Computed values

DFT (r2SCAN) predicts that BiGeOsO6 (P312, no. 149) has a formation energy of -1.41 eV/atom.